{"compound": "LiBeP", "space_group": "#129", "method": "r²SCAN", "electronic permittivity": 7.49, "ionic permittivity": 7.08, "refractive index": 2.74, "birefringence": 0.302, "reflectance below the gap": 0.216, "electronic polarisability [Å³ per formula unit]": 6.38}
{"compound": "CsCp", "space_group": "#62", "method": "HSE", "electronic permittivity": 2.81, "refractive index": 1.68, "birefringence": 0.039, "reflectance below the gap": 0.064, "electronic polarisability [Å³ per formula unit]": 12.0}